Simulation summary

DFT (PBEsol) gives a (010) slab of YIn2Cu3O6 in C2/m (10.1 Å film) an average nearest-neighbor distance of 1.896 Å, a film thickness (nucleus to nucleus) of 8.488 Å and a smallest interatomic separation of 1.799 Å.
DFT (PBEsol) gives a (010) slab of HfPtSi2 in Pmc21 (6.8 Å film) an E_surf of 2.66 J/m2.
PET-MAD-S 1.6 (machine-learned potential) gives TaTi3Si4 in Pmmm a G_VRH of 62.22 GPa, a polycrystalline Young's modulus (Hill) of 162.5 GPa and a ν_VRH of 0.306.
PBE0@PBE predicts that a (001) slab of lithium nitride hydride (Li4NH) in I41/a (4.9 Å film) has an ionization potential (IP) of 3.68 eV.
DFT (PBE) gives a (001) slab of pyrite-type germanium dioxide (4.8 Å film) an ionization potential (IP) of 7.50 eV.
DFT (PBEsol) gives a (110) slab of chalcopyrite BeSnAs2 in I-42d (4.0 Å film) an E_surf of 0.70 J/m2.
DFT-LDA gives a (111) slab of face-centered cubic cobalt (16.2 Å film) (remark: doubtful: it includes the strain energy of another functional's geometry) an E_surf of 2.62 J/m2. In experiments on Co (Fm-3m), the mean surface energy is 1.95 J/m² (solid-vapour, near melting point).
HSE06@PBE gives PbCdS2 in R-3m a theoretical lowest direct bandgap of 1.652 eV.
DFT (PBE) gives a (11-20) slab of PtCoOSe in R3m (6.1 Å film) a near-Fermi-level density of states (DOS, window half-width ≈ 0.2 eV) of 0.529 states/eV per atom.
DFT (PBE) predicts that a (10-10) slab of B4 zinc oxide (8.5 Å film) has an average nearest-neighbor distance of 1.929 Å, a film thickness (nucleus to nucleus) of 6.645 Å and a smallest interatomic separation of 1.871 Å.
r2SCAN meta-GGA predicts that Mn3Cu3Sn2 in Amm2 has a near-Fermi-level density of states (DOS, window half-width ≈ 0.4 eV) of 0.559 states/eV per atom, a spin polarization near E_F of -37.76 % and a max. atomic spin moment m_s of 3.584 Bohr magnetons.
DFT (PBEsol) predicts that a neutral Ti_Ta center (site 2 of 2) in Ta3TiC4 in Cmmm (32-atom cell) has a near-Fermi-level density of states (DOS, window half-width ≈ 0.4 eV) of 0.309 states/eV per atom.
r2SCAN meta-GGA predicts that ZrSnO4 in I41/a has an atomic volume of 11.5 Å^3/atom.
PBE+D3 predicts that a (001) slab of alpha-cristobalite silica in P41212 (5.3 Å film) (remark: doubtful: it includes the strain energy of another functional's geometry) has an E_surf of 2.05 J/m2. Measurements on SiO2 (phase not stated) find a mean surface energy of 0.307 J/m² (silica).
DFT-LDA predicts that a (100) slab of TiVO4 in Cmmm (12.8 Å film) (remark: doubtful: differences from other cells or methods may come from unequal k-meshes, smearings or other settings) has a max. atomic spin moment m_s of 0.637 Bohr magnetons.
DFT-LDA predicts that a (11-20) slab of GaBN2 in P3m1 (7.2 Å film) has an electron affinity χ of 3.49 eV.
DFT (PBE) predicts that a neutral V_N center (site 4 of 6) in GaAlN2 in Cm (24-atom cell) has a theoretical largest spacing between adjacent energy levels near the Fermi level of 1.964 eV and a theoretical electronic gap between occupied and empty levels of 0.000 eV.
r2SCANh gives a (010) slab of TaVO5 in P21/m (7.5 Å film) an electron affinity χ of 4.67 eV.
DFT-LDA predicts that a (110) slab of rock-salt aluminum nitride (5.7 Å film) (remark: doubtful: it includes the strain energy of another functional's geometry) has an E_surf of 3.69 J/m2.
DFT (PBEsol) gives Zn3Cd5S4Se2Te2 in Cm an atomic volume of 25.5 Å^3/atom.
rigid-ion Morse (force field) gives GeSiO4 in Pmmm an atomic volume of 8.9 Å^3/atom.
r2SCAN meta-GGA predicts that Na2MoO4 in Fd-3m has a static dielectric constant κ of 5.9. When it is measured, the static permittivity is 4.1 (α, ceramic, at 13.394 GHz, sintered at 660 °C).
DFT (PBEsol) predicts that a N_O center (site 1 of 2) in titanium dioxide (TiO2) in Imma (under +3% of biaxial strain in the (100) plane, 5% N) has a unit cell dimension a of 3.697 Å, a cell length b of 3.886 Å, a lattice constant c of 9.839 Å, a mean distance between the dopant and its 3 nearest neighbours of 2.000 Å and an atomic volume change ΔΩ/Ω_0 of 0.608 %.
DFT (PBEsol) gives a Mo_W center in tetragonal strontium nickel tungstate (1 in 4) a net magnetic moment of the simulation cell (spin only) of 8 Bohr magnetons and a max. atomic spin moment m_s of 1.562 Bohr magnetons.